Compound	System	Method	Remark	Binding energy to the surface (negative if bound) [eV]
H2 adsorbed on Mo(321) precovered with 7.2 Br per nm²	1.11 nm² cell	r2SCAN+rVV10//rev-vdW-DF2	the same calculation in rev-vdW-DF2 missed its lab check on clean surfaces	-0.34
(CH3)2NNH2 on NH-precovered Ru(0001) (9.8 NH/nm²)	in-plane cell area 1.02 nm²	optB88-vdW//rev-vdW-DF2	the same calculation in rev-vdW-DF2 missed its lab check on clean surfaces	-0.75